Task: estimate the optB88-vdW result for the (001) surface of ordered PtGe0.5Sn0.5 (Pmmn, #59) (t_film = 13.7 Å).
Answer: surface energy γ 0.8 J/m2